First-principles data

ωB97M-V//ωB97X-D3(BJ) run on reaction W(CO)2(N2)⁺(g) → W(CO)(N2)(g) + CO⁺(g) (remark: not checked against measurements; unsure, as CCSD(T) disagrees; a ground state's spin is unsure) finished: ΔE_diss(0 K) = 9.50 eV